Formula & Space group & System & Theory & Remark & Result \\
\hline
Cu$_{3}$AsS$_{4}$ & P$\bar{4}$3m & - & DFT (LDA) & doubtful: the average over energy may be far from the value at the Fermi level itself, and can even change the other way & DOS within ~0.4 eV of E$_{F}$ 0.366 states/eV per atom \\
body-centered cubic molybdenum & - & Na$_{\mathrm{Mo}}$ center, 1 in 32 & PET-MAD-S 1.6 (machine-learned potential) & - & substitutional energy 2.50 eV \\
TaW2Mo & Pmmm & neutral W vacancy (next to 4 Ta and 4 W), 32-atom cell & DFT-r2SCAN & - & DOS within ~0.4 eV of E$_{F}$ 0.555 states/eV per atom \\
CuPdTiHf & P4mm & (110)-oriented surface, 9.1 Å film & DFT-HSE06 & - & calculated band gap 0.00 eV \\
Hg$_{3}$Cd$_{4}$S$_{5}$Se$_{2}$ & Cm & - & DFT-r2SCAN & - & unit-cell parameter a 7.315 Å; unit-cell parameter b 4.224 Å; length of lattice vector c 24.24 Å \\
Ti3Ir & Immm & neutral Ti-on-Ir antisite, 36-atom cell, Ti-rich & mBEEF & doubtful: it includes the strain energy of another functional's geometry & defect formation energy 0.33 eV \\
Ca3Sn2PbHg3O6Cl6 & Cm & - & DFT-PBEsol & - & formation energy from the elements -1.58 eV atom⁻¹ \\
TaTi$_{2}$ & P6/mmm & (10$\bar{1}$1)-oriented surface, 11.3 Å film & DFT-PBEsol & doubtful: the cells may differ in a second way, such as a distortion that only some of them made, so their differences needn't come from the stated change & surface energy σ 2.20 J/m^2 \\
L12 Pt$_{3}$Ti & - & Pb$_{\mathrm{Pt}}$ center, 1 in 24 & DFT (LDA) & doubtful: it includes the strain energy of another functional's geometry & substitutional energy 3.44 eV \\
Ba2YbReO6 & Fm-3m & - & DFT-HSE06 & - & DOS within ~0.4 eV of E$_{F}$ 0.379 states/eV per atom \\
CuIrS2 & C2/m & (100) surface, 5.8 Å film & DFT-HSE06 & doubtful: the cells may differ in a second way, such as a distortion that only some of them made, so their differences needn't come from the stated change & VBM depth below vacuum 4.74 eV \\
PtAs & P$\bar{3}$m1 & Ni$_{\mathrm{Pt}}$ center, 1 in 18 & DFT-HSE06 & - & DOS within ~0.4 eV of E$_{F}$ 0.338 states/eV per atom \\
Ba$_{5}$As$_{2}$ & C2/c & (001)-oriented surface, 12.9 Å film & MS1 & - & WF 2.32 eV \\
ordered Cd$_{0.25}$Zn$_{0.75}$S$_{0.25}$Te$_{0.75}$ & Pm & V$_{\mathrm{Te}}^{×}$ center (site 2 of 3), 32-atom cell, from the pure elements & DFT-PBEsol & - & defect formation energy 3.05 eV \\
CrSrF$_{4}$ & I4/mcm & - & TASK & - & maximum local spin moment 3.860 μ_B \\
ordered KAlSe$_{0.5}$S$_{0.5}$Te & C2 & - & PET-OMAD-S (machine-learned potential) & doubtful: the cell and its end members may not have kept one structure & enthalpy of mixing ΔH$_{mix}$ from the I212121 end members KAlSTe and KAlSeTe -1.825 meV atom⁻¹ \\